Mg4PdHg2 (R-3m) | BEEF-vdW | elastic stiffness constant C33 92.91 GPa | elastic stiffness constant C44 15.11 GPa | Poisson's ratio νH in the Hill approximation 0.318 | polycrystalline longitudinal sound velocity 3.326 km s⁻¹ | transverse sound velocity vt of the polycrystalline aggregate 1.719 km s⁻¹ | ΘD (elastic) 205.7 K
BAlPSb (P-4m2, no. 115) | DFT (r2SCAN) | elastic stiffness constant C33 172.5 GPa | elastic stiffness constant C44 49.77 GPa | Poisson's ratio νH in the Hill approximation 0.281 | empirically predicted hardness HV 6.926 GPa | polycrystalline longitudinal sound velocity 6.072 km s⁻¹ | transverse sound velocity vt of the polycrystalline aggregate 3.352 km s⁻¹
Ir₂Sc₄Li (R-3m, no. 166) | DFT-PBEsol | elastic stiffness constant C33 140.8 GPa | elastic stiffness constant C44 40.24 GPa | Poisson's ratio νH in the Hill approximation 0.373 | polycrystalline longitudinal sound velocity 4.479 km s⁻¹ | transverse sound velocity vt of the polycrystalline aggregate 2.014 km s⁻¹ | ΘD (elastic) 255.3 K
Ti₃Se₂Te₄ (P-3m1, no. 164), on the lattice of Zr3Se2Te4 | rVV10 | elastic stiffness constant C33 13.36 GPa | elastic stiffness constant C44 6.46 GPa | Poisson's ratio νH in the Hill approximation 0.182
SnKRbCl₆ (I-4, no. 82) | hybrid DFT (HSE06) | elastic stiffness constant C33 14.14 GPa | elastic stiffness constant C44 1.31 GPa | Poisson's ratio νH in the Hill approximation 0.369 | polycrystalline longitudinal sound velocity 2.160 km s⁻¹ | transverse sound velocity vt of the polycrystalline aggregate 0.986 km s⁻¹ | ΘD (elastic) 106.1 K
NbBaB₄ (P6/mmm, no. 191), on the lattice of CaNbB4 | DFT-PBEsol | elastic stiffness constant C33 570.6 GPa | elastic stiffness constant C44 215.9 GPa | Poisson's ratio νH in the Hill approximation 0.208 | polycrystalline longitudinal sound velocity 8.573 km s⁻¹ | transverse sound velocity vt of the polycrystalline aggregate 5.208 km s⁻¹ | ΘD (elastic) 788.2 K
NbTaAl (P63/mmc) | DFT (r2SCAN) | elastic stiffness constant C33 378.8 GPa | elastic stiffness constant C44 55.46 GPa | Poisson's ratio νH in the Hill approximation 0.325 | polycrystalline longitudinal sound velocity 5.255 km s⁻¹ | transverse sound velocity vt of the polycrystalline aggregate 2.678 km s⁻¹ | ΘD (elastic) 347.0 K
YRu2Hg3 (P6/mmm), on the lattice of YRu2Zn3 | DFT-PBEsol | elastic stiffness constant C33 561.5 GPa | elastic stiffness constant C44 117.1 GPa | maximum spin magnetic moment on a single atom 0.000 Bohr magnetons | Poisson's ratio νH in the Hill approximation 0.379 | polycrystalline longitudinal sound velocity 5.526 km s⁻¹ | transverse sound velocity vt of the polycrystalline aggregate 2.441 km s⁻¹